First-principles data

orthorhombic lanthanum yttriate, missing O atom, site 8d at 0.19 0.57 0.69; r²SCAN with HSE06 band edges (remark: further charges may be stable); unpaired-spin count for q = +2: 0.00; unpaired-spin count for q = +1: 1; unpaired-spin count for q = 0: 0.00; unpaired-spin count for q = -1: 1; unpaired-spin count for q = -2: 2
sphalerite-type cadmium(II) telluride, Na-for-Cd substitution next to a P-for-Te substitution; HSE06 hybrid DFT; binding energy for Fermi level in the middle of the gap (> 0 is attractive): -0.35 eV; binding energy for Fermi level at the conduction band minimum (> 0 is attractive): -0.67 eV
monoclinic Cu2O(SO4) (copper(II) oxysulfate) in C2/m, monoclinic, (001) surface, top layer O, then S; r2SCAN meta-GGA; energy of filled surface states above the top of the valence band: 0.14 eV; mean tensile surface stress (τ_11 + τ_22)/2: 0.0 N/m
bixbyite diindium trioxide, Si-for-In substitution next to a Zr-for-In substitution; HSE06 hybrid DFT; magnetic moment (q = +2): 0 μB